Computed values

Within MGGAC, a (110)-oriented surface of Heusler InMgNi2 (t_film = 6.5 Å) is found to have a work function of 4.46 eV.

Within DFT-LDA, As(Te) in Cu2GaInSe2Te2 (space group C2, No. 5) (12.5% As substitution) is found to have a calculated HOMO-LUMO gap of 0.000 eV.

A slab cut parallel to the (001) plane of N3Sc2Zr (t_film ≈ 10 Å, surface ∥ parent {110}_cubic, outermost Sc → In) was studied in HISS, where its density of states N(E) averaged over approximately EF ± 0.2 eV equals 0.164 states/eV per atom.

Within optB86b-vdW, Ba2Ga2SnGeSb6 (space group Pm) (remark: doubtful: it includes the strain energy of another functional's geometry) is found to have an alloy formation enthalpy from the P21/m parent compounds BaGaSnSb3 and BaGaGeSb3 of 1.696 meV/atom.

Within HSE, a (11-20)-oriented surface of As4CdIn4Se (space group R3m, No. 160) (t_film = 4.3 Å) is found to have a surface formation energy of 0.39 J m⁻².

B substituting for S in a sheet of CoTeS (1 in 12) was studied in r²SCAN (remark: doubtful), where its work function equals 4.56 eV.

The (11-20) surface of CdZn2STe2 (space group P3m1) (4.2 Å film) was studied in HSE, where its calculated band gap Eg equals 3.14 eV.

Within r²SCAN, N substituting for C in Sc2RuAgC (space group P4/mmm) (1 in 6) is found to have a cell length a of 4.564 Å, a unit cell dimension c of 3.868 Å, a mean distance between the dopant and its 2 nearest neighbours of 1.979 Å and a change in average atomic volume of -0.650 %.

Within r²SCAN, a neutral Zr vacancy (site 2 of 2) in Zr4C2SbAs (space group P-6m2) (32-atom cell, from the pure elements) is found to have an energy of formation of 4.12 eV.

Within r²SCAN, Hf3Si (space group I4/mmm) is found to have a density of states N(E) averaged over approximately EF ± 0.2 eV of 0.593 states/eV per atom and a Fermi velocity averaged over the Fermi surface of 4.044 10⁵ m/s.

Within GGA-PBEsol, neutral O(i) in MnSb4Se7 (space group C2/m, No. 12) (36-atom simulation cell) (remark: not the ground state) is found to have a calculated HOMO-LUMO gap of 0.000 eV.

Within r2SCAN-L, Cd(Zn) in PtSrZn (space group Pnma, No. 62) (25% Cd substitution) is found to have a density of states N(E) averaged over approximately EF ± 0.4 eV of 0.348 states/eV per atom.

MoS3TeV (space group P-6m2, No. 187) was studied in r²SCAN, where its density of states N(E) averaged over approximately EF ± 0.4 eV equals 0.328 states/eV per atom, its spin polarisation in the vicinity of the Fermi level equals -24.86 % and its maximum atom-resolved spin moment equals 0.977 μB.

A neutral C vacancy in YC3O6H3 (space group R3m) (26-atom cell) was studied in r²SCAN, where its net spin magnetic moment per cell equals 2 μB and its maximum atom-resolved spin moment equals 1.277 μB.

Within GGA-PBEsol, In(Ge) in As2Ba2Ge (space group P2_1/c, No. 14) (sublattice concentration 1/8) is found to have a net spin magnetic moment per cell of 0.954 μB and a maximum atom-resolved spin moment of 0.073 μB.

C substituting for N (site 1 of 3) in InGa3Al2N6 (space group C2) (1 in 18) was studied in r2SCAN+D3(BJ), where its net spin magnetic moment per cell equals 1 μB and its maximum atom-resolved spin moment equals 0.384 μB.